H-covered silicon (001) surface with 2×1 periodicity, apart from the reaction site, containing one C atom in the nearest like top-layer site not bonded to the reaction site, reaction Si2H6(g) → SiH3* + SiH3* (dissociative adsorption) at the two atoms of one dimer (bare Si and bare Si), 2.36 nm² surface cell | transition-state theory on HSE06-D3(BJ)//r²SCAN+rVV10 (remark: r2SCAN+rVV10 missed its lab check on barriers) | lg(k/s⁻¹), adsorbed state → TS, at 800 °C: 10.6 | lg(k/s⁻¹), adsorbed state → TS, at 1000 °C: 10.8
Si(100)-(2×1):H with one H per dimer atom, reaction Si-H* + SiH2I2 → Si-SiH2I* + HI, at a gas pressure of 10 Pa, in a 1.18 nm² simulation cell | transition-state theory on r²SCAN+rVV10 (remark: this method missed its lab check on sticking probabilities; an upper limit; other bonds change too; the saddle may be that of another motion; with estimated vibrations) | log10 of the prefactor of the reaction from the adsorbed state in s⁻¹ at 250 °C: 13.0 | log10 of the first-order rate constant for reaction of the adsorbed species, in s⁻¹, at 250 °C: -2.2
an isolated pair of neutral Si and Ca atoms, lowest electronic state found, positive if the Ca end is positive | scalar-relativistic r²SCAN | dipole moment at a separation of 0.15 Å: -1.56 D | dipole moment at a separation of 0.2 Å: -1.39 D | dipole moment at a separation of 0.25 Å: -1.22 D | dipole moment at a separation of 0.3 Å: -1.42 D | dipole moment at a separation of 0.35 Å: 1.74 D | dipole moment at a separation of 0.4 Å: 1.43 D
gas-phase ionizing electron–SO₂Br₂ collision yielding Br + SO₂Br⁺ + 2e with the ion in a rearranged structure | ωB97M-V//ωB97X-D3(BJ) (remark: not checked against measurements) | thermochemical threshold at 0 K: 11.36 eV
pristine Pt(111), tetrakis(dimethylamido)hafnium adsorbed on a full inhibitor layer of butanethiol (bound by BuSH → C4H9S* + ½ H2; 5.4 per nm²), less one molecule per cell,, 1.67 nm² supercell | transition-state theory on rev-vdW-DF2//r²SCAN+rVV10 (remark: not checked against measurements; with estimated vibrations) | log10[k_des,mol (s⁻¹)] at 150 °C: 12.2
hydrogenated amorphous silicon carbide (SiC:H) with 42% H (modelled as Si40C44H60), one HF molecule | transition-state theory on r²SCAN on r²SCAN+rVV10 geometries (remark: not checked against measurements; the glass is a bond-switching model; uncertain by an order of magnitude or more; a real film may be far more permeable) | log10 of the permeability coefficient in mol/(m·s·Pa) at infinite dilution and 200 °C, median over 5 simulation cells: -24.1 | log10 of the permeability coefficient in mol/(m·s·Pa) at infinite dilution and 400 °C, median over 5 simulation cells: -21.3
gas-phase dissociation TiCpMe⁺ → TiMe + Cp⁺ | ωB97M-V//ωB97X-D3(BJ) (remark: not checked against measurements; unsure, as CCSD(T) disagrees) | dissociation energy D_0: 6.43 eV
cyclo[CCHCHCHCH]* on Al/Co-terminated CoAl(110) | optB88-vdW//rev-vdW-DF2 (remark: the same calculation in rev-vdW-DF2 missed its lab check) | formation energy with CH₄(g) and H₂(g) as reference states: 5.60 eV
(10-10) surface of LaCl₃, reaction La(acac)2* + Cl* → La vacancy + LaCl(acac)2(g) at a top La atom (originally bonded to 8 Cl), 1.96 nm² surface cell | r²SCAN+rVV10 (remark: not checked against measurements) | desorption energy of the etching product: 4.57 eV
Ru₂Si (Pnma, No. 62) | PBEsol + non-self-consistent spin-orbit coupling on rescaled r²SCAN geometries (remark: not checked against measurements) | bulk Sharvin conductance per unit area in the [001] direction at room temperature: 0.511 ×10¹⁵ S/m²
gaseous Ta(NMe2)3 | ωB97M-V//PBE0-D3(BJ) | ground-state multiplicity: 1
Si dangling bond (backed by two O and one Si) with B in place of the Si near the interface of SiO2 on Si(110), z = 1.4 Å into amorphous SiO₂, with z = 0 at interface 1 | r2SCAN (remark: one site in one model; shallow levels aren't counted) | equilibrium charge state for any Fermi level position in the Si gap: 0.00 e
amorphous TiO₂ surface with an OH density of 4.1 nm⁻², reaction Ru(chd)(CO)3 → Ru(chd)(CO)2* + CO (Ru(chd)(CO)3 = tricarbonyl(1,3-cyclohexadiene)ruthenium), 1.46 nm² supercell | r²SCAN+rVV10 (remark: this method missed its lab check on barriers; a lower path may exist; one patch of a glass that a learned potential made) | activation energy from the adsorbed state: 1.67 eV | ETS relative to the separated reactants: 0.74 eV
[Ga(C₂H₇O₇P₂)(H₂O)₄]2+ in water, octahedral, singlet, ligand bound by 2 phosphoryl O, protonated at alcohol O and phosphoryl O ×3; ligand, in any protonation state: 1-hydroxyethane-1,1-diphosphonate | ωB97M-V/SMD//B3LYP-D4 with no outer waters | IAO net charge q(Ga): 1.36 e | intrinsic atomic orbital charge on the 1-hydroxyethane-1,1-diphosphonate ligand: -0.28 e | average net charge per water ligand from IAO population analysis: 0.23 e | most positive H atomic charge (IAO): 0.459 e
gaseous SnCl3(NH2), name: amidotrichlorotin | ωB97X-D3(BJ) | maximum bond angle θ(Cl-Sn-N): 115 °
wurtzite GaN, (0001) film at -1% biaxial strain, single domain | PBEsol (remark: not checked against measurements) | e33 piezoelectric coefficient: 0.65 C/m² | e31 piezoelectric coefficient: -0.53 C/m² | e15 piezoelectric coefficient: -0.35 C/m² | e31,f: -0.69 C/m²
gaseous CHFBr2, name: dibromofluoromethane | B2GP-PLYP-D3(BJ)//ωB97X-D3(BJ) (remark: not checked against measurements) | IP_ad (cation rearranges during geometry optimization): 10.28 eV | AEA to a weakly bound anionic complex of fragments: 1.06 eV | vertical photodetachment energy of the anion (loosely associated fragments): 3.79 eV
one added water molecule (whole or as two hydroxyls) in amorphous In-Zn oxide (In:Zn = 1:1), at a site beside a void where it rests at charge 0 as two hydroxyls, with O bonded to In at 2.12 Å, Zn at 2.16 Å, Zn at 2.29 Å, and O bonded to Zn at 2.04 Å, In at 2.29 Å, In at 2.33 Å | r2SCAN (remark: a learned potential made the glass; not checked against measurements, and a related check on crystals missed; one site in one model; includes a lasting rearrangement of the glass) | reaction energy for dissociation of the molecule into two hydroxyls: -0.56 eV
bixbyite In2O3 (Ia-3), Mg on In's site next to Si on In's site, charge 0, on the In site with 6 O at 2.13 to 2.23 Å | r2SCAN (remark: such values missed their lab check, which had only other elements) | initial-state In 3d core-level binding energy shift relative to the pristine crystal for an atom 3.8 Å from the defect center: -0.03 eV | initial-state In 3d core-level binding energy shift relative to the pristine crystal for an atom 4.4 Å from the defect center: -0.12 eV | initial-state In 3d core-level binding energy shift relative to the pristine crystal for an atom 4.6 Å from the defect center: -0.22 eV | initial-state In 3d core-level binding energy shift relative to the pristine crystal for an atom 5.7 Å from the defect center: 0.38 eV
additional O adatom on Ir(111) already carrying 7.8 O atoms/nm², surface cell area 1.03 nm² | optB88-vdW//rev-vdW-DF2 (remark: the same calculation in rev-vdW-DF2 missed its lab check on clean surfaces) | formation energy with H₂O(g) and H₂(g) as reference states: 1.44 eV | adsorption energy difference from the bare surface (positive if weaker): 1.04 eV
Al2Ti (Cmmm), 0.2 at.% excess Ti, with the a axis shorter than b | RPBE + dilute-defect thermodynamics (remark: the same calculation in r2SCAN missed its lab check on diffusion in compounds; a lower path may exist) | Q2V,eff (∥ b, 300 °C), E_f,2V + Em,2V: 4.45 eV | apparent activation energy for b-axis diffusion at 300 °C, Ti interstitial mechanism, formation plus migration: 5.28 eV
gas-phase DEA pathway of C₂F₅ with CF₃⁻ as the ionic fragment and CF₂ as the neutral fragment, parent molecule: pentafluoroethyl radical | r²SCAN-D4//ωB97X-D3(BJ) (remark: not checked against measurements) | thermochemical threshold at 0 K: 1.05 eV
amorphous phase of In-Ga-Zn-O with 3:1:1 cation stoichiometry, O atom (bonded to 3 In; 3.92 Å from the defect) at an O vacancy holding one H (charge +1; as H on metal; the missing O was bonded to 2 In and 1 Ga; nearest metals Ga at 1.6 Å, In at 2.2 Å, In at 2.6 Å, In at 3.2 Å and In at 3.6 Å) | HSE06 on r²SCAN geometries (remark: such values missed their lab check; a learned potential made the glass) | C_Q(¹⁷O): -2.21 MHz
a-InGaZnO₄ at a low density of 5.24 g/cm³, H atom (neighbours Ga at 1.58 Å (which has 3 O); nearest O at 2.61 and 2.85 Å) at an O vacancy holding one H (charge +1; as H on metal; the missing O was bonded to 2 Ga and 1 Zn; nearest metals Ga at 1.8 Å, Ga at 2.1 Å, Zn at 2.7 Å, In at 3.6 Å and In at 3.9 Å) | LAK on r²SCAN geometries (remark: such values missed their lab check, which had only other elements; a learned potential made the glass) | ²H quadrupole coupling constant C_Q: 0.086 MHz | asymmetry parameter η of the electric field gradient tensor: 0.05
aqueous GeH₂(OH)-TeGeH₃ + HF reaction (Ge–Te cleavage, GeTe cluster model), 3 additional explicit water molecules, 1 M etchant, associative mechanism | LC-ωPBE-D3(BJ)/SMD//B3LYP-D4 (remark: this method missed its lab check; the change with temperature is unreliable) | per-bond log10 TST rate (rate in s⁻¹) for 1 M etchant at T = 80 °C: 1.4
ZrF₄(-111) in the β phase, reaction Zr* + 4 F* + 2 SiCl4(g) → Zr vacancy + ZrF2Cl2(g) + 2 SiFCl3(g) at a top Zr atom (originally bonded to 6 F), 1.80 nm² surface cell | rev-vdW-DF2//r²SCAN+rVV10 (remark: r2SCAN+rVV10 missed its lab check on which materials etch) | total reaction energy per atom removed: 1.52 eV
hydrogenated amorphous silicon nitride (SiN:H) with 20% H (modelled as Si44N62H26), reaction Si-N + NH3 → Si-NH2 + H-N of one molecule with one Si-N bond, at one 1.78 Å bond picked for a low transition state, with the attacked Si bonded to 1 H and 3 N, and the leaving N to 3 Si at angles of 107° and 120° to the bond, with the molecule beside it, before it reacts | r²SCAN+rVV10 (remark: the glass is a bond-switching model) | net atomic charge on the attacked Si (Bader): 3.00 e | partial charge (Bader) on the leaving N: -2.26 e | partial charge (Bader) on the molecule's N: -1.40 e | transferred-H Bader charge: 0.46 e
amorphous HfO₂ surface with an OH density of 6.7 nm⁻², reaction Hf(NO3)4 → Hf(NO3)3* + NO3*, at a gas pressure of 10 Pa, in a 1.19 nm² simulation cell | transition-state theory on ωB97M-V//r²SCAN+rVV10 (remark: r2SCAN+rVV10 missed its lab check on sticking probabilities; a higher saddle may lie on the way; a lower, reacted state exists; one patch of a glass that a learned potential made) | Arrhenius activation energy at 250 °C, relative to the adsorbed state: 0.20 eV | log10 of the first-order rate constant for reaction of the adsorbed species, in s⁻¹, at 250 °C: 11.8 | base-10 logarithm of the reverse rate coefficient in s⁻¹ at 250 °C: 8.2 | log10(r_fwd / s⁻¹) per site at 250 °C, reverse reaction neglected: 4.0
interstitial C at the asymmetric 48.9° grain boundary (1 -4 0)/(-10 -2 7) (Σ51) in bcc Mo, site ranked 1 of 123 from the most stable by a learned potential, 0.81 solute atoms per nm² | LAK + Landauer transport (remark: the same calculation in r2SCAN missed its lab check on pure metals' clean boundaries) | solute contribution to the specific grain boundary resistance: -0.025 fΩ m² | RA: 1.04 fΩ m² | mean electron reflection probability for incidence from the (1 -4 0) grain: 55.9 % | mean electron reflection probability for incidence from the (-10 -2 7) grain: 53.8 % | area-normalized Landauer conductance: 0.5272 ×10¹⁵ S/m²
low quartz (silicon(IV) oxide), N-P pair (N_O–P_Si), charge -1, spin 1/2, about C1 symmetry, nucleus: Si with 4 O at 1.61 to 1.62 Å, 3.03 Å from the atom with the most spin | HSE06 (remark: this charge is never the stable one) | Voronoi atomic spin population ρ: 0.006 electrons | local s-channel spin population (PAW-sphere projection): 0.003 electrons | p-orbital spin population in the atom's PAW sphere: 0.003 electrons
pristine Ru(0001), reaction HfCp(OMe)3 → C8H13HfO3* + H* (by C-H scission; HfCp(OMe)3 = (cyclopentadienyl)trimethoxohafnium) at a full inhibitor layer of bis(dimethylamino)dimethylsilane (bound by SiMe2(NMe2)2 → SiC6H17N2* + ½ H2; 1.9 per nm²), at a gas pressure of 10 Pa, in a 1.57 nm² simulation cell | transition-state theory on optB88-vdW//r²SCAN+rVV10 (remark: not checked against measurements; an unconfirmed saddle; with estimated vibrations) | Arrhenius activation energy at 250 °C, relative to the adsorbed state: 0.97 eV | log10 of the first-order rate constant for reaction of the adsorbed species, in s⁻¹, at 250 °C: -1.0 | base-10 logarithm of the reverse rate coefficient in s⁻¹ at 250 °C: 8.3 | log10 of the reaction probability at 250 °C: -11.7
OH⁻-induced Si–C bond scission in Si(OSiH₃)₃–CH₃ (low-k OSG cluster model) in aqueous solution, 3 additional explicit water molecules, 1 M etchant, associative mechanism | LC-ωPBE-D3(BJ)/SMD//B3LYP-D4 (remark: this method missed its lab check; the change with temperature is unreliable; B3LYP-D4 and ωB97M-V disagree, so the saddle may be misplaced) | per-bond log10 TST rate (rate in s⁻¹) for 1 M etchant at T = 80 °C: -10.9